{"compound": "gas-phase dissociation Hthd⁺ → (CH3)2CC(OH)CHC(O)C(CH3)3⁺ (rearranged) + CH3", "system": "parent molecule: 2,2,6,6-tetramethyl-3,5-heptanedione (enol)", "method": "ωB97M-V//ωB97X-D3(BJ)", "remark": "not checked against measurements", "energy of dissociation at 0 K [eV]": 0.49}
{"compound": "gas-phase reaction CF3SH⁻ (weakly bound complex) → CF2SH + F⁻", "system": "parent molecule: trifluoromethanethiol", "method": "ωB97M-V//ωB97X-D3(BJ)", "remark": "not checked against measurements", "energy of dissociation at 0 K [eV]": 2.64}
{"compound": "unimolecular decomposition of isolated LuH⁺ to Lu and H⁺", "method": "ωB97M-V//ωB97X-D3(BJ)", "remark": "not checked against measurements; includes a large, rough spin-orbit shift; an atom's spin-orbit lowering may be too small", "energy of dissociation at 0 K [eV]": 9.80}
{"compound": "gas-phase dissociation SiMe3(NEtMe)⁺ → SiMe2(NEtMe) + CH3⁺", "method": "ωB97M-V//ωB97X-D3(BJ)", "remark": "not checked against measurements", "energy of dissociation at 0 K [eV]": 6.24}
{"compound": "gas-phase fragmentation of the HfOBr2⁻ anion to HfOBr⁻ and atomic bromine", "method": "ωB97M-V//ωB97X-D3(BJ)", "remark": "not checked against measurements", "energy of dissociation at 0 K [eV]": 4.45}
{"compound": "gas-phase dissociation SiH(OEt)2⁺ → SiH(OEt)⁺ + OEt", "method": "ωB97M-V//ωB97X-D3(BJ)", "remark": "not checked against measurements; a structure keeps a stray imaginary mode", "energy of dissociation at 0 K [eV]": 5.37}
{"compound": "the gas-phase dissociation HfI(NMe2)2⁻ → Hf(NMe2)2 + I⁻", "method": "ωB97M-V//ωB97X-D3(BJ)", "remark": "not checked against measurements", "energy of dissociation at 0 K [eV]": 1.19}
{"compound": "gas-phase dissociation SiCl(OMe)3⁺ → SiCl(OMe)2 + OCH3⁺ (rearranged)", "method": "ωB97M-V//ωB97X-D3(BJ)", "remark": "not checked against measurements", "energy of dissociation at 0 K [eV]": 2.48}